Computed values

ruthenium dioxide (RuO2) (#141) by DFT-PBE (remark: doubtful: it includes the strain energy of another functional's geometry) -> ΔEf -0.8 eV/atom; vs experiment: RuO2 (P42/mnm): formation enthalpy -72.8 kcal/mol (298 K)
TlIn3N4 (#156) by DFT-PBEsol -> ΔEf 0.2 eV/atom
Ga5PAsSb3 (#160) by PET-OMat-S (machine-learned potential) -> ΔEf -0.2 eV/atom
GaAlB2N4 (#160) by PET-OMAD-S (machine-learned potential) -> ΔEf -0.8 eV/atom
HfWTi2Si4 (#6) by rSCAN (remark: doubtful: it includes the strain energy of another functional's geometry) -> ΔEf -0.6 eV/atom
TiTaC2 (#123) by DFT-PBE -> ΔEf -0.8 eV/atom
TaMoTe4, two-dimensional crystal by r2SCAN+rVV10 (remark: doubtful: it includes the strain energy of another functional's geometry) -> ΔEf -0.2 eV/atom
InGaP2 (P3m1) by MACE-MPA-0 (machine-learned potential) -> ΔEf -0.3 eV/atom
Cd3MgZn2O6 (#157) by DFT-r2SCAN -> ΔEf -1.6 eV/atom
TaNb3C4 (#221) by SevenNet-0 (machine-learned potential) -> ΔEf -0.6 eV/atom
VNbO4 (Pmmm) by DFT-PBE -> ΔEf -2.5 eV/atom
K3PS2Se2 (#42) by PET-OMAD-S (machine-learned potential) -> ΔEf -0.9 eV/atom